Calculated properties

formula, symmetry, case, method, remark, result
BaBi2O6, Fddd, -, HSE06 hybrid DFT, -, ΔEf -1.29 eV atom⁻¹
Ag₃Al, "P6̄m2, #187", "(112̄0) surface, 5.8 Å film", HSE06 hybrid DFT, -, work function 3.95 eV
PtCu, I41/amd, "(001) surface, 20.9 Å film", PET-OMat-S (machine-learned potential), -, surface energy per unit area 1.76 J m-2
Ca4LaSe5, I4/mmm, "(001) surface, 14.8 Å film", HISS, doubtful: it includes the strain energy of another functional's geometry, surface energy per unit area 0.43 J m-2
LaY₅Bi₆, "C2/m, #12", "(010) surface, 20.0 Å film", HISS, -, density of states within about 0.2 eV of the Fermi energy 0.139 states/eV per atom
Mg₂CdZnO₄, "Cm, #8", -, DFT (PBEsol), -, effective mass of electrons 0.21 mₑ
In₈N₅P₃, "Pm, #6", "neutral H interstitial, 32-atom cell", r2SCAN meta-GGA, -, largest atomic shift in the host crystal 0.593 Å
ZrAgZn2, P4/mmm, -, DFT (PBEsol), -, density of states within about 0.4 eV of the Fermi energy 0.544 states/eV per atom
AsOF, "P2₁/c, #14", "P-for-As substitution, 1 in 8", HSE06+D3, -, lattice constant a 5.134 Å; lattice parameter b 4.575 Å; c-axis length 9.342 Å; mean distance between the dopant and its 3 nearest neighbours 1.614 Å; per-atom volume change ΔV/V0 -0.398 %
Y₃Si₂, "P4/mbm, #127", -, HSEsol, -, bulk modulus B0 84 GPa
Ga5AlAs5Sb, Cm, "Bi substituting for Sb, 1 in 4", r2SCAN meta-GGA, -, energy of substitution 0.64 eV
Ru₂PtCuAl₂, "Cmmm, #65", "(100) surface, 8.3 Å film", HSE06 hybrid DFT, -, work function 4.76 eV